Relaxed structures from a DFT study of CH3C(CH)OH adsorbed on Al/Cu-terminated η2-CuAl(001) (axes b < c < a)

They can include metastable forms and reference structures, such as a clean host or a free molecule. Learned potentials proposed many of the starting structures, and made any amorphous part.

A slab (Al60C3Cu55H5O), relaxed in rev-vdW-DF2 with the first 80 atoms held:
124
Lattice="11.861 0 0 -5.7262 10.3872 0 0 0 30" pbc="T T F"
Al 3.222 1.439 6
Cu 5.719 1.651 6.026
Al -0.295 3.516 6
Cu 2.202 3.728 6.026
Al 8.048 5.594 6
Cu -1.315 5.806 6.026
Al 4.531 7.671 6
Cu 7.028 7.883 6.026
Al 1.013 9.749 6
Cu 3.511 9.961 6.026
Al 8.217 1.863 6.053
Al 4.699 3.94 6.053
Al 1.182 6.018 6.053
Al -2.335 8.095 6.053
Al 6.008 10.173 6.053
Cu 1.074 1.818 7.314
Cu 9.417 3.895 7.314
Cu 5.9 5.973 7.314
Cu 2.382 8.05 7.314
Cu -1.135 10.128 7.314
Cu 10.333 1.429 7.399
Cu 6.815 3.507 7.399
Cu 3.298 5.584 7.399
Cu -0.219 7.662 7.399
Cu -3.737 9.739 7.399
Al 5.745 1.694 8.638
Al 2.228 3.772 8.638
Al -1.29 5.849 8.638
Al 7.054 7.926 8.638
Al 3.536 10.004 8.638
Al 2.954 0.985 8.86
Al -0.563 3.063 8.86
Al 7.78 5.14 8.86
Al 4.263 7.217 8.86
Al 0.745 9.295 8.86
Al 0.163 0.276 9.083
Al 8.507 2.353 9.083
Al 4.989 4.431 9.083
Al 1.472 6.508 9.083
Al -2.046 8.586 9.083
Cu 7.436 0.541 10.321
Cu 3.919 2.618 10.321
Cu 0.401 4.696 10.321
Cu -3.116 6.773 10.321
Cu 5.227 8.851 10.321
Cu 4.834 0.152 10.406
Cu 1.317 2.229 10.406
Cu -2.201 4.307 10.406
Cu 6.143 6.384 10.406
Cu 2.625 8.462 10.406
Al 9.552 0.107 11.668
Cu 0.189 0.319 11.694
Al 2.686 0.531 11.72
Al 6.035 2.185 11.668
Cu 8.532 2.397 11.694
Al -0.832 2.608 11.72
Al 2.517 4.262 11.668
Cu 5.015 4.474 11.694
Al 7.512 4.686 11.72
Al -1 6.34 11.668
Cu 1.497 6.551 11.694
Al 3.995 6.763 11.72
Al -4.518 8.417 11.668
Cu -2.02 8.629 11.694
Al 0.477 8.841 11.72
Cu 7.404 0.486 12.982
Cu 3.886 2.564 12.982
Cu 0.369 4.641 12.982
Cu -3.148 6.718 12.982
Cu 5.195 8.796 12.982
Cu 4.802 0.097 13.067
Cu 1.284 2.175 13.067
Cu -2.233 4.252 13.067
Cu 6.111 6.33 13.067
Cu 2.593 8.407 13.067
Al 0.214 0.362 14.305
Al 8.557 2.44 14.305
Al 5.04 4.517 14.305
Al 1.523 6.595 14.305
Al -1.995 8.672 14.305
Al 5.785 1.76 14.53
Al 2.271 3.847 14.527
Al 7.094 7.994 14.525
Al 3.575 10.067 14.54
Al -1.279 5.879 14.592
Al 2.986 1.028 14.749
Al -0.503 3.082 14.747
Al 7.768 5.193 14.727
Al 4.289 7.261 14.747
Al 0.774 9.35 14.736
Cu -0.267 7.526 16.021
Cu 10.245 1.299 16.081
Cu 6.736 3.366 16.068
Cu 0.623 5.129 16.127
Cu 3.185 5.468 16.087
Cu -3.815 9.596 16.066
Cu 7.707 0.993 16.187
Cu 4.174 3.053 16.165
Cu -2.846 7.193 16.15
Cu 5.483 9.289 16.177
Al 0.586 0.996 17.109
Al 8.961 3.132 17.128
Al 5.4 5.146 17.107
Al -1.613 9.268 17.119
Cu 7.865 5.305 17.214
Cu 4.347 7.368 17.244
Cu 0.839 9.451 17.229
Cu 3.051 1.124 17.251
Al 5.516 1.301 17.297
Cu -0.463 3.242 17.257
Al 1.993 3.377 17.282
Al 6.839 7.538 17.298
Al 3.284 9.579 17.293
Al 1.838 7.169 17.355
Al -1.493 5.567 17.602
H 1.117 5.412 18.793
O 1.298 6.348 19.095
C -1.086 6.43 19.35
C 0.114 6.798 19.807
H -1.928 6.774 19.966
H 1.055 8.567 20.54
C 0.513 7.686 20.93
H -0.374 8.037 21.47
H 1.19 7.172 21.631

A slab (Al60C3Cu55H5O), relaxed in rev-vdW-DF2 with the first 80 atoms held:
124
Lattice="11.861 0 0 -5.7262 10.3872 0 0 0 30" pbc="T T F"
Al 3.222 1.439 6
Cu 5.719 1.651 6.026
Al -0.295 3.516 6
Cu 2.202 3.728 6.026
Al 8.048 5.594 6
Cu -1.315 5.806 6.026
Al 4.531 7.671 6
Cu 7.028 7.883 6.026
Al 1.013 9.749 6
Cu 3.511 9.961 6.026
Al 8.217 1.863 6.053
Al 4.699 3.94 6.053
Al 1.182 6.018 6.053
Al -2.335 8.095 6.053
Al 6.008 10.173 6.053
Cu 1.074 1.818 7.314
Cu 9.417 3.895 7.314
Cu 5.9 5.973 7.314
Cu 2.382 8.05 7.314
Cu -1.135 10.128 7.314
Cu 10.333 1.429 7.399
Cu 6.815 3.507 7.399
Cu 3.298 5.584 7.399
Cu -0.219 7.662 7.399
Cu -3.737 9.739 7.399
Al 5.745 1.694 8.638
Al 2.228 3.772 8.638
Al -1.29 5.849 8.638
Al 7.054 7.926 8.638
Al 3.536 10.004 8.638
Al 2.954 0.985 8.86
Al -0.563 3.063 8.86
Al 7.78 5.14 8.86
Al 4.263 7.217 8.86
Al 0.745 9.295 8.86
Al 0.163 0.276 9.083
Al 8.507 2.353 9.083
Al 4.989 4.431 9.083
Al 1.472 6.508 9.083
Al -2.046 8.586 9.083
Cu 7.436 0.541 10.321
Cu 3.919 2.618 10.321
Cu 0.401 4.696 10.321
Cu -3.116 6.773 10.321
Cu 5.227 8.851 10.321
Cu 4.834 0.152 10.406
Cu 1.317 2.229 10.406
Cu -2.201 4.307 10.406
Cu 6.143 6.384 10.406
Cu 2.625 8.462 10.406
Al 9.552 0.107 11.668
Cu 0.189 0.319 11.694
Al 2.686 0.531 11.72
Al 6.035 2.185 11.668
Cu 8.532 2.397 11.694
Al -0.832 2.608 11.72
Al 2.517 4.262 11.668
Cu 5.015 4.474 11.694
Al 7.512 4.686 11.72
Al -1 6.34 11.668
Cu 1.497 6.551 11.694
Al 3.995 6.763 11.72
Al -4.518 8.417 11.668
Cu -2.02 8.629 11.694
Al 0.477 8.841 11.72
Cu 7.404 0.486 12.982
Cu 3.886 2.564 12.982
Cu 0.369 4.641 12.982
Cu -3.148 6.718 12.982
Cu 5.195 8.796 12.982
Cu 4.802 0.097 13.067
Cu 1.284 2.175 13.067
Cu -2.233 4.252 13.067
Cu 6.111 6.33 13.067
Cu 2.593 8.407 13.067
Al 0.214 0.362 14.305
Al 8.557 2.44 14.305
Al 5.04 4.517 14.305
Al 1.523 6.595 14.305
Al -1.995 8.672 14.305
Al 5.79 1.763 14.522
Al 2.269 3.84 14.524
Al -1.246 5.918 14.532
Al 7.088 7.959 14.582
Al 3.534 10.026 14.601
Al 2.977 1.031 14.746
Al -0.525 3.109 14.725
Al 7.825 5.157 14.724
Al 4.277 7.23 14.693
Al 0.733 9.359 14.745
Cu 10.288 1.296 15.981
Cu 6.725 3.365 16.061
Cu 3.208 5.437 16.063
Cu -0.294 7.531 16.07
Cu 5.477 9.255 16.063
Cu -3.861 9.633 16.065
Cu 7.722 0.96 16.187
Cu 4.165 3.048 16.173
Cu 0.667 5.148 16.182
Cu -2.887 7.218 16.16
Al 8.925 3.026 17.113
Al 5.432 5.195 17.097
Al 1.951 7.295 17.107
Cu 4.379 7.387 17.148
Al -1.654 9.278 17.133
Cu 3.003 1.11 17.249
Cu -0.498 3.217 17.201
Al 1.929 3.281 17.241
Cu 7.873 5.292 17.201
Cu 0.867 9.461 17.248
Al 5.51 1.294 17.287
Al -1.529 5.478 17.297
Al 0.405 0.794 17.564
Al 6.894 7.66 17.603
Al 3.469 9.776 17.635
C 11.354 0.453 19.332
O 7.238 8.065 19.254
C 4.375 10.323 19.32
H 6.581 8.618 19.709
H 3.867 10.173 20.292
C 0.196 0.861 20.604
H 0.427 1.941 20.591
H 1.168 0.348 20.709
H 11.451 0.651 21.501

A slab (Al60C3Cu55H5O), relaxed in rev-vdW-DF2 with the first 80 atoms held:
124
Lattice="11.861 0 0 -5.7262 10.3872 0 0 0 30" pbc="T T F"
Al 3.222 1.439 6
Cu 5.719 1.651 6.026
Al -0.295 3.516 6
Cu 2.202 3.728 6.026
Al 8.048 5.594 6
Cu -1.315 5.806 6.026
Al 4.531 7.671 6
Cu 7.028 7.883 6.026
Al 1.013 9.749 6
Cu 3.511 9.961 6.026
Al 8.217 1.863 6.053
Al 4.699 3.94 6.053
Al 1.182 6.018 6.053
Al -2.335 8.095 6.053
Al 6.008 10.173 6.053
Cu 1.074 1.818 7.314
Cu 9.417 3.895 7.314
Cu 5.9 5.973 7.314
Cu 2.382 8.05 7.314
Cu -1.135 10.128 7.314
Cu 10.333 1.429 7.399
Cu 6.815 3.507 7.399
Cu 3.298 5.584 7.399
Cu -0.219 7.662 7.399
Cu -3.737 9.739 7.399
Al 5.745 1.694 8.638
Al 2.228 3.772 8.638
Al -1.29 5.849 8.638
Al 7.054 7.926 8.638
Al 3.536 10.004 8.638
Al 2.954 0.985 8.86
Al -0.563 3.063 8.86
Al 7.78 5.14 8.86
Al 4.263 7.217 8.86
Al 0.745 9.295 8.86
Al 0.163 0.276 9.083
Al 8.507 2.353 9.083
Al 4.989 4.431 9.083
Al 1.472 6.508 9.083
Al -2.046 8.586 9.083
Cu 7.436 0.541 10.321
Cu 3.919 2.618 10.321
Cu 0.401 4.696 10.321
Cu -3.116 6.773 10.321
Cu 5.227 8.851 10.321
Cu 4.834 0.152 10.406
Cu 1.317 2.229 10.406
Cu -2.201 4.307 10.406
Cu 6.143 6.384 10.406
Cu 2.625 8.462 10.406
Al 9.552 0.107 11.668
Cu 0.189 0.319 11.694
Al 2.686 0.531 11.72
Al 6.035 2.185 11.668
Cu 8.532 2.397 11.694
Al -0.832 2.608 11.72
Al 2.517 4.262 11.668
Cu 5.015 4.474 11.694
Al 7.512 4.686 11.72
Al -1 6.34 11.668
Cu 1.497 6.551 11.694
Al 3.995 6.763 11.72
Al -4.518 8.417 11.668
Cu -2.02 8.629 11.694
Al 0.477 8.841 11.72
Cu 7.404 0.486 12.982
Cu 3.886 2.564 12.982
Cu 0.369 4.641 12.982
Cu -3.148 6.718 12.982
Cu 5.195 8.796 12.982
Cu 4.802 0.097 13.067
Cu 1.284 2.175 13.067
Cu -2.233 4.252 13.067
Cu 6.111 6.33 13.067
Cu 2.593 8.407 13.067
Al 0.214 0.362 14.305
Al 8.557 2.44 14.305
Al 5.04 4.517 14.305
Al 1.523 6.595 14.305
Al -1.995 8.672 14.305
Al 5.79 1.761 14.528
Al 2.267 3.836 14.536
Al -1.247 5.917 14.533
Al 7.102 7.997 14.524
Al 3.538 10.036 14.591
Al -0.535 3.115 14.733
Al 4.313 7.234 14.731
Al 0.735 9.353 14.737
Al 2.982 1.033 14.757
Al 7.812 5.189 14.758
Cu 10.275 1.294 16.026
Cu 6.733 3.368 16.07
Cu 3.21 5.449 16.074
Cu -0.291 7.524 16.075
Cu 5.455 9.277 16.102
Cu -3.84 9.615 16.083
Cu 7.718 0.969 16.179
Cu 4.169 3.047 16.177
Cu 0.673 5.147 16.189
Cu -2.858 7.214 16.175
Al 8.933 3.05 17.121
Al 5.41 5.155 17.109
Al 1.94 7.296 17.119
Al -1.618 9.307 17.108
Cu -0.477 3.216 17.221
Cu 4.364 7.388 17.225
Cu 0.862 9.467 17.23
Al 0.49 0.889 17.322
Cu 3.021 1.125 17.268
Al 5.525 1.305 17.305
Al 1.964 3.328 17.284
Cu 7.871 5.296 17.262
Al -1.518 5.457 17.298
Al 6.815 7.563 17.293
Al 3.42 9.746 17.601
O 0.107 0.323 19.192
C 9.594 0.048 19.413
H 0.89 0.469 19.759
C 10.749 0.413 19.97
H 8.745 0.179 20.098
H -0.429 2 21.249
C 11.034 0.973 21.324
H -0.084 0.364 21.869
H 10.116 1 21.921

A slab (Al60C3Cu55H5O), relaxed in rev-vdW-DF2 with the first 80 atoms held:
124
Lattice="11.861 0 0 -5.7262 10.3872 0 0 0 30" pbc="T T F"
Al 3.222 1.439 6
Cu 5.719 1.651 6.026
Al -0.295 3.516 6
Cu 2.202 3.728 6.026
Al 8.048 5.594 6
Cu -1.315 5.806 6.026
Al 4.531 7.671 6
Cu 7.028 7.883 6.026
Al 1.013 9.749 6
Cu 3.511 9.961 6.026
Al 8.217 1.863 6.053
Al 4.699 3.94 6.053
Al 1.182 6.018 6.053
Al -2.335 8.095 6.053
Al 6.008 10.173 6.053
Cu 1.074 1.818 7.314
Cu 9.417 3.895 7.314
Cu 5.9 5.973 7.314
Cu 2.382 8.05 7.314
Cu -1.135 10.128 7.314
Cu 10.333 1.429 7.399
Cu 6.815 3.507 7.399
Cu 3.298 5.584 7.399
Cu -0.219 7.662 7.399
Cu -3.737 9.739 7.399
Al 5.745 1.694 8.638
Al 2.228 3.772 8.638
Al -1.29 5.849 8.638
Al 7.054 7.926 8.638
Al 3.536 10.004 8.638
Al 2.954 0.985 8.86
Al -0.563 3.063 8.86
Al 7.78 5.14 8.86
Al 4.263 7.217 8.86
Al 0.745 9.295 8.86
Al 0.163 0.276 9.083
Al 8.507 2.353 9.083
Al 4.989 4.431 9.083
Al 1.472 6.508 9.083
Al -2.046 8.586 9.083
Cu 7.436 0.541 10.321
Cu 3.919 2.618 10.321
Cu 0.401 4.696 10.321
Cu -3.116 6.773 10.321
Cu 5.227 8.851 10.321
Cu 4.834 0.152 10.406
Cu 1.317 2.229 10.406
Cu -2.201 4.307 10.406
Cu 6.143 6.384 10.406
Cu 2.625 8.462 10.406
Al 9.552 0.107 11.668
Cu 0.189 0.319 11.694
Al 2.686 0.531 11.72
Al 6.035 2.185 11.668
Cu 8.532 2.397 11.694
Al -0.832 2.608 11.72
Al 2.517 4.262 11.668
Cu 5.015 4.474 11.694
Al 7.512 4.686 11.72
Al -1 6.34 11.668
Cu 1.497 6.551 11.694
Al 3.995 6.763 11.72
Al -4.518 8.417 11.668
Cu -2.02 8.629 11.694
Al 0.477 8.841 11.72
Cu 7.404 0.486 12.982
Cu 3.886 2.564 12.982
Cu 0.369 4.641 12.982
Cu -3.148 6.718 12.982
Cu 5.195 8.796 12.982
Cu 4.802 0.097 13.067
Cu 1.284 2.175 13.067
Cu -2.233 4.252 13.067
Cu 6.111 6.33 13.067
Cu 2.593 8.407 13.067
Al 0.214 0.362 14.305
Al 8.557 2.44 14.305
Al 5.04 4.517 14.305
Al 1.523 6.595 14.305
Al -1.995 8.672 14.305
Al 5.785 1.759 14.536
Al 2.27 3.839 14.533
Al -1.242 5.919 14.524
Al 3.581 10.071 14.528
Al 7.055 7.958 14.591
Al 2.983 1.037 14.732
Al 7.831 5.157 14.732
Al 4.252 7.276 14.737
Al -0.531 3.111 14.758
Al 0.773 9.342 14.757
Cu -3.794 9.604 16.026
Cu 10.251 1.291 16.07
Cu 6.728 3.372 16.074
Cu 3.226 5.446 16.075
Cu -2.889 7.2 16.103
Cu -0.323 7.537 16.084
Cu 7.687 0.97 16.177
Cu 4.191 3.07 16.189
Cu 0.659 5.136 16.176
Cu 5.509 9.279 16.179
Al 0.59 0.972 17.121
Al 8.927 3.078 17.109
Al 5.457 5.218 17.119
Al 1.899 7.23 17.108
Cu 3.04 1.139 17.22
Cu 7.882 5.311 17.225
Cu 4.379 7.39 17.23
Al 5.482 1.251 17.284
Cu -0.473 3.219 17.262
Al 1.999 3.38 17.299
Al -1.528 5.486 17.294
Al -1.718 9.2 17.321
Cu 0.812 9.436 17.268
Al 3.316 9.615 17.305
Al 6.937 7.669 17.602
O -2.106 8.639 19.193
C -4.48 8.373 19.41
H -1.325 8.793 19.761
C -3.327 8.743 19.965
H 6.529 8.516 20.089
H -2.651 10.354 21.217
C -3.047 9.328 21.309
H -2.304 8.73 21.868
H -3.967 9.364 21.904

A slab (Al60C3Cu55H5O), relaxed in rev-vdW-DF2 with the first 80 atoms held:
124
Lattice="11.861 0 0 -5.7262 10.3872 0 0 0 30" pbc="T T F"
Al 3.222 1.439 6
Cu 5.719 1.651 6.026
Al -0.295 3.516 6
Cu 2.202 3.728 6.026
Al 8.048 5.594 6
Cu -1.315 5.806 6.026
Al 4.531 7.671 6
Cu 7.028 7.883 6.026
Al 1.013 9.749 6
Cu 3.511 9.961 6.026
Al 8.217 1.863 6.053
Al 4.699 3.94 6.053
Al 1.182 6.018 6.053
Al -2.335 8.095 6.053
Al 6.008 10.173 6.053
Cu 1.074 1.818 7.314
Cu 9.417 3.895 7.314
Cu 5.9 5.973 7.314
Cu 2.382 8.05 7.314
Cu -1.135 10.128 7.314
Cu 10.333 1.429 7.399
Cu 6.815 3.507 7.399
Cu 3.298 5.584 7.399
Cu -0.219 7.662 7.399
Cu -3.737 9.739 7.399
Al 5.745 1.694 8.638
Al 2.228 3.772 8.638
Al -1.29 5.849 8.638
Al 7.054 7.926 8.638
Al 3.536 10.004 8.638
Al 2.954 0.985 8.86
Al -0.563 3.063 8.86
Al 7.78 5.14 8.86
Al 4.263 7.217 8.86
Al 0.745 9.295 8.86
Al 0.163 0.276 9.083
Al 8.507 2.353 9.083
Al 4.989 4.431 9.083
Al 1.472 6.508 9.083
Al -2.046 8.586 9.083
Cu 7.436 0.541 10.321
Cu 3.919 2.618 10.321
Cu 0.401 4.696 10.321
Cu -3.116 6.773 10.321
Cu 5.227 8.851 10.321
Cu 4.834 0.152 10.406
Cu 1.317 2.229 10.406
Cu -2.201 4.307 10.406
Cu 6.143 6.384 10.406
Cu 2.625 8.462 10.406
Al 9.552 0.107 11.668
Cu 0.189 0.319 11.694
Al 2.686 0.531 11.72
Al 6.035 2.185 11.668
Cu 8.532 2.397 11.694
Al -0.832 2.608 11.72
Al 2.517 4.262 11.668
Cu 5.015 4.474 11.694
Al 7.512 4.686 11.72
Al -1 6.34 11.668
Cu 1.497 6.551 11.694
Al 3.995 6.763 11.72
Al -4.518 8.417 11.668
Cu -2.02 8.629 11.694
Al 0.477 8.841 11.72
Cu 7.404 0.486 12.982
Cu 3.886 2.564 12.982
Cu 0.369 4.641 12.982
Cu -3.148 6.718 12.982
Cu 5.195 8.796 12.982
Cu 4.802 0.097 13.067
Cu 1.284 2.175 13.067
Cu -2.233 4.252 13.067
Cu 6.111 6.33 13.067
Cu 2.593 8.407 13.067
Al 0.214 0.362 14.305
Al 8.557 2.44 14.305
Al 5.04 4.517 14.305
Al 1.523 6.595 14.305
Al -1.995 8.672 14.305
Al 5.817 1.766 14.504
Al -1.243 5.915 14.532
Al 7.097 7.992 14.535
Al 3.582 10.074 14.542
Al 2.202 3.794 14.599
Al 3 0.987 14.718
Al 4.305 7.284 14.726
Al -0.569 3.134 14.767
Al 7.8 5.186 14.779
Al 0.775 9.337 14.751
Cu 3.236 5.472 15.938
Cu 4.143 2.999 15.997
Cu 10.283 1.296 16.097
Cu 6.681 3.378 16.128
Cu -0.319 7.523 16.072
Cu -3.825 9.604 16.07
Cu 7.712 0.986 16.185
Cu -2.888 7.19 16.199
Cu 5.5 9.294 16.188
Cu 0.713 5.136 16.251
Al 0.649 1.056 17.14
Al 8.947 3.076 17.11
Al 1.902 7.231 17.075
Al -1.638 9.305 17.125
Cu 3.056 1.159 17.222
Al 5.505 1.314 17.244
Cu 4.343 7.353 17.218
Cu 0.834 9.455 17.246
Cu -0.393 3.245 17.287
Cu 7.793 5.256 17.309
Al -1.528 5.454 17.302
Al 6.761 7.456 17.281
Al 3.317 9.612 17.31
Al 5.169 4.957 17.427
Al 2.24 3.559 17.628
C 3.474 4.373 19.04
H 3.947 1.986 19.292
H 3.323 5.436 19.28
O 4.506 2.424 19.996
C 4.304 3.755 19.956
H 6.165 4.17 20.935
H 5.01 5.542 20.926
C 5.103 4.453 21.012
H 4.756 4.135 22.008
